Simulation summary

Within r²SCAN+rVV10, Cs₂Lu₂Sb₂S (#139) is found to have a states at Fermi level with spin-orbit coupling of 0.21 per eV per atom.
NaTl₃Mn₂Cl₈ (#164) was studied in r²SCAN+U+rVV10 shifted to the HSE06 gap, where its refractive index at 589 nm (across c) equals 1.85 and its refractive index at 589 nm (along c) equals 1.96.
Within r²SCAN, Ca₂MgPd (#123) is found to have a formation energy of -0.37 eV per atom.
Na₃Tb₂BiS₆ (#12) was studied in r²SCAN, where its field gradient Vzz (Bi) equals -3.75 ×10²¹ V/m², its field gradient's asymmetry (Bi) equals 0.20, its quadrupole coupling size (Bi) equals 38.2 MHz and its highest NQR line (Bi) equals 6.35 MHz.
Within r²SCAN+rVV10, La₄SnS₃ (#139) is found to have a plasma frequency of 3.48 eV, a rms Fermi velocity of 5.71 ×10⁵ m/s, a resistivity times mean free path of 23.9 ×10⁻¹⁶ Ω m², a lowest plasma frequency of 3.23 eV, a highest plasma frequency of 3.60 eV and a resistivity times mean free path along best axis of 22.6 ×10⁻¹⁶ Ω m².
Within r²SCAN, ZrCuIn (#186) is found to have a bulk modulus of 108 GPa.
Fr₂SnPo₃ (#12) was studied in r²SCAN+rVV10, where its mean Bader basin volume (Fr) equals 47.2 Å³, its mean Bader basin volume (Sn) equals 29.0 Å³ and its mean Bader basin volume (Po) equals 57.4 Å³.
Within r²SCAN+rVV10, C₆H₁₀Br₂HgN₂S₄ (#2) is found to have a distance to the next valence band of 0.00 eV.
Cd(NO₃)(OH)·H₂O (#61) was studied in r²SCAN+rVV10, where its field gradient Vzz (Cd) equals -15.7 ×10²¹ V/m², its field gradient's asymmetry (Cd) equals 0.49, its field gradient Vzz (N) equals 0.47 ×10²¹ V/m², its field gradient's asymmetry (N) equals 0.28, its quadrupole coupling size (N) equals 0.231 MHz and its highest NQR line (N) equals 0.190 MHz.
Within r²SCAN+rVV10, Nb3MoSeS7 (R3m) is found to have a log moment slope with log volume of 0.57 and a hydrostatic bulk modulus of 38.7 GPa.
SrPdPuO₆ (#163) was studied in r²SCAN, where its hole mass (in the ab plane) equals 30 m_e.
Within r²SCAN, Ti₄CoNi₃ (#51) is found to have a formation energy of -0.34 eV per atom.
Ca₂Sc₂Bi₂As (#139) was studied in r²SCAN+rVV10, where its interband ε2 (0.5 eV) equals 12, its interband ε2 (0.75 eV) equals 7.7, its interband ε2 (1 eV) equals 6.7, its interband ε2 (1.25 eV) equals 7.7, its interband ε2 (1.5 eV) equals 8.6 and its interband ε2 (2 eV) equals 10.
Within r²SCAN, Sc₈GeP₃Se₄ (#166) is found to have an electrons per atom (filled shells, P 3p) of 4.1, a band centre from the Fermi level (filled shells, P 3p) of -3.51 eV, an electrons per atom (filled shells, Se 4p) of 4.8 and a band centre from the Fermi level (filled shells, Se 4p) of -4.65 eV.
BaMoO₄Cl (#12) was studied in r²SCAN+rVV10 shifted to the HSE06 gap, where its refractive index at 589 nm (along b) equals 1.82, its refractive index at 589 nm (at 13° from a) equals 1.84 and its refractive index at 589 nm (at 10° from c) equals 2.01.
La₆AgZn₃ (#11) was studied in r²SCAN, where its field gradient Vzz (Ag) equals 1.52 ×10²¹ V/m² and its field gradient's asymmetry (Ag) equals 0.26.
Within r²SCAN, AlPO₄-31 is found to have an electron density of states mass of 0.61 m_e, an effective density of conduction states at 300 K of 1.2e+19 per cm³, a distance to the next conduction band of 1.23 eV, a hole mass of 18 m_e, a hole density of states mass of 14 m_e and an effective density of valence states at 300 K of 1.3e+21 per cm³.
ZrNi6Al (P4/mmm) was studied in r²SCAN, where its reflectance (450 nm) equals 57 %, its reflectance (550 nm) equals 63 %, its reflectance (633 nm) equals 66 % and its reflectance (650 nm) equals 67 %.
Within r²SCAN + SOC, CoRhZnSn (#216) is found to have an orbital moments (spins along c, Co) of 0.047 μB and an orbital moments (spins along a, Co) of 0.057 μB.
Within r²SCAN, ScIrGa₅ (#123) is found to have a states at the Fermi level per eV per atom of its element (Sc 3d) of 0.44, a states at the Fermi level per eV per atom of its element (Ir 5d) of 0.32, a states at the Fermi level per eV per atom of its element (Ga 4s) of 0.049 and a states at the Fermi level per eV per atom of its element (Ga 4p) of 0.19.
CaAg₂Ge₂ (#139) was studied in r²SCAN, where its unscreened plasma energy of free electrons equals 5.40 eV, its least unscreened plasma energy over polarisations equals 4.93 eV, its sunlight absorbed by an opaque piece equals 46 %, its daylight through a 10 nm film equals 40 % and its mean interband ε2 from 800 to 2500 nm equals 17.
Ga₂TeS₂ (#9) was studied in r²SCAN+rVV10, where its energy above hull equals 58 meV/atom, its cohesive energy equals 3.58 eV/atom, its density equals 4.43 g/cm³ and its formation energy with spin-orbit coupling equals -0.628 eV/atom.
Within r²SCAN+U, RbNiVO₄ (#148) is found to have a mean Bader basin volume (Rb) of 26.1 Å³, a mean Bader basin volume (Ni) of 8.6 Å³, a mean Bader basin volume (V) of 7.4 Å³ and a mean Bader basin volume (O) of 14.9 Å³.
ZrPt₇Si₂ (#139) was studied in r²SCAN, where its plasma frequency equals 4.50 eV, its rms Fermi velocity equals 7.59 ×10⁵ m/s, its resistivity times mean free path equals 19.8 ×10⁻¹⁶ Ω m², its lowest plasma frequency equals 3.91 eV, its highest plasma frequency equals 4.76 eV and its resistivity times mean free path along best axis equals 18.2 ×10⁻¹⁶ Ω m².